Calculations on a sheet of WMo2S6 (Cm) (2 layers) with PBE+D3(BJ) yield a theoretical direct gap E_g,dir of 1.548 eV.